First-principles data

## NaTaN$_2$ (space group No. 122), neutral Vac$_\text{Na}$ center, simulation box of 32 atoms
revPBE0 results
M$_{tot}$ per cell: 1 μ_B

## VMoF$_6$ (space group No. 148), neutral Mo$_\text{V}$ center, simulation box of 32 atoms
r2SCAN+rVV10 results
M$_{tot}$ per cell: 21 μ_B
highest spin moment of any atom: 1.988 μ_B

## L12 Ni$_3$Fe, Bi$_\text{Ni}$ center, 1/24 substitution
AM05 results
remark: doubtful
M$_{tot}$ per cell: 36.75 μ_B

## Ba$_3$SiO (space group No. 74), neutral Vac$_\text{Ba}$ center (site 1 of 2), simulation box of 30 atoms
DFT (PBEsol) results
remark: doubtful: the moment doesn't fit the electron count, so bands are partly filled on this k-mesh
M$_{tot}$ per cell: 0.800 μ_B
highest spin moment of any atom: 0.146 μ_B

## ordered AlP$_{0.4}$Sb$_{0.6}$ (space group No. 119), O$_\text{P}$ center, 1/10 substitution
DFT (r2SCAN) results
M$_{tot}$ per cell: 1 μ_B

## In$_2$Al$_4$As$_3$Sb$_3$ (space group No. 156), Sn$_\text{Sb}$ center (site 3 of 3), 1/12 substitution
DFT (LDA) results
remark: doubtful: the moment doesn't fit the electron count, so bands are partly filled on this k-mesh
M$_{tot}$ per cell: 0.511 μ_B
highest spin moment of any atom: 0.114 μ_B

## tetragonal yttrium orthoniobate (space group No. 88), Te$_\text{Nb}$ center, 25% Te doping
DFT (PBEsol) results
M$_{tot}$ per cell: 1 μ_B

## VSn4S5Se5 (space group P3m1), neutral Li interstitial, 45-atom cell
BEEF-vdW results
remark: doubtful: the cells may differ in a second way, such as a distortion that only some of them made, so their differences needn't come from the stated change
M$_{tot}$ per cell: 3.358 μ_B
highest spin moment of any atom: 1.618 μ_B

## Fe$_3$Co$_2$Pt$_3$Ni$_4$ (space group No. 6), neutral Vac$_\text{Co}$ center (next to 4 Fe, 5 Ni and 3 Pt), simulation box of 24 atoms
hybrid DFT (HSE06) results
remark: doubtful: the cells may be in different spin or electronic states, so their differences needn't come from the stated change
M$_{tot}$ per cell: 34.81 μ_B

## aluminium tetraoxycarbide (space group No. 36), Ni$_\text{Al}$ center (site 2 of 3), 1/24 substitution
DFT (PBEsol) results
M$_{tot}$ per cell: 3 μ_B
highest spin moment of any atom: 1.705 μ_B

## ordered In$_{0.5}$Al$_{0.5}$As$_{0.5}$Sb$_{0.5}$ (space group No. 160), Cd$_\text{In}$ center (next to 1 As and 3 Sb), 1/8 substitution
DFT (LDA) results
remark: doubtful: the moment doesn't fit the electron count, so bands are partly filled on this k-mesh
M$_{tot}$ per cell: 0.620 μ_B
highest spin moment of any atom: 0.143 μ_B

## LaO2 (space group Immm), Ba substituting for La, 1 in 10
AM05 results
remark: doubtful: the moment doesn't fit the electron count, so bands are partly filled on this k-mesh
M$_{tot}$ per cell: 0.556 μ_B
highest spin moment of any atom: 0.034 μ_B